crystal	symmetry	theory	remark	energy of mixing from ScCuSe2 and ScAgSe2 in the P-3m1 structure [meV/atom]
Sc3Cu2AgSe6	P-31m	hybrid DFT (HSE06)	doubtful: it includes the strain energy of another functional's geometry	15.81
scandium copper silver selenide Sc₃CuAg₂Se₆	P-31m	MACE-MPA-0 (machine-learned potential)	doubtful: the cell and its end members may not have kept one structure	14.94